## AcAsO₄ (space group P2₁/c)
r²SCAN results
minimum As–O interatomic distance: 1.68 Å
minimum Ac–O interatomic distance: 2.57 Å

## SrB₂O₆H₄ (space group C2/c)
r²SCAN results
minimum H–O interatomic distance: 0.97 Å
minimum B–O interatomic distance: 1.45 Å
minimum Sr–O interatomic distance: 2.48 Å

## LaSr₃ (space group P6̄m2)
r²SCAN results
minimum Sr–La interatomic distance: 4.04 Å
shortest Sr–Sr distance: 4.15 Å

## C₉H₁₄ClNO₄S₂ (space group P1̄)
r2SCAN+rVV10 results
minimum H–N interatomic distance: 1.03 Å
minimum C–H interatomic distance: 1.08 Å
shortest C–C distance: 1.39 Å
minimum O–S interatomic distance: 1.45 Å
minimum C–Cl interatomic distance: 1.73 Å